Calculated properties

When Mn2CoNi(110) surface (P4/mmm, #123) (8.1 Å film) is calculated with CHGNet 0.3.0 (machine-learned potential), the γ_surf is 1.20 J/m^2.

When CdZnSeTe(11-20) surface (P3m1, #156) (8.6 Å film) is calculated with GGA-PBE (remark: doubtful: it includes the strain energy of another functional's geometry), the γ_surf is 0.20 J/m^2.